DFT results

compound; space group; functional; ion-clamped dielectric constant; ionic part of the relative permittivity; refractive index; birefringence magnitude; sub-gap reflectivity R; αel [Å³ per formula unit]
KNdSiS4; P21; r²SCAN and r²SCAN+rVV10; 4.40; 4.92; 2.10; 0.258; 0.126; 22.2
Ba2ZnAs2; Ibam, #72; r²SCAN and r²SCAN+rVV10; 9.04; 10.8; 3.01; 0.333; 0.251; 26.3